{"compound": "freestanding (001)-oriented ZrO₂ thin film 8 cation layers thick, cut from the ferroelectric orthorhombic Pca2_1 phase", "system": "polar axis c, with 1 × (OH⁻ added on the positive face and H⁺ added on the negative face) per 27 Å² cell", "method": "r2SCAN+rVV10", "remark": "not checked against measurements", "mean bond length of O bound to 2 cations (at the polarization's positive face) [Å]": 2.00, "mean Bader charge of O bound to 2 cations (at the polarization's positive face) [e]": -1.29, "mean bond length of O bound to 4 cations (at the polarization's positive face) [Å]": 2.22, "mean Bader charge of O bound to 4 cations (at the polarization's positive face) [e]": -1.37, "mean bond length of OH bound to 2 cations (at the polarization's positive face) [Å]": 2.25, "mean Bader charge of OH bound to 2 cations (at the polarization's positive face) [e]": -0.71}
{"compound": "free-standing HfO₂ slab (parent phase: antipolar orthorhombic Pbca, orientation: (211), cation layers: 5)", "system": "indexed on a 10.0 × 5.2 × 5.0 Å cell, bare", "method": "r2SCAN+rVV10", "remark": "not checked against measurements", "mean bond length of O bound to 2 cations (at the surface) [Å]": 1.98, "mean Bader charge of O bound to 2 cations (at the surface) [e]": -1.26, "mean bond length of O bound to 3 cations (at the surface) [Å]": 2.15, "mean Bader charge of O bound to 3 cations (at the surface) [e]": -1.34, "mean bond length of O bound to 4 cations (at the surface) [Å]": 2.17, "mean Bader charge of O bound to 4 cations (at the surface) [e]": -1.34}
{"compound": "freestanding (011)-oriented Hf₀.₅Zr₀.₅O₂ thin film 4 cation layers thick, cut from the ferroelectric orthorhombic Pca2_1 phase", "system": "polar axis c, Hf and Zr in alternate planes, bare", "method": "r2SCAN+rVV10", "remark": "not checked against measurements; it may have no barrier to the lower form; only metastable", "mean bond length of O bound to 2 cations (at the polarization's negative face) [Å]": 2.01, "mean Bader charge of O bound to 2 cations (at the polarization's negative face) [e]": -1.24, "mean bond length of O bound to 3 cations (at the polarization's negative face) [Å]": 2.12, "mean Bader charge of O bound to 3 cations (at the polarization's negative face) [e]": -1.32}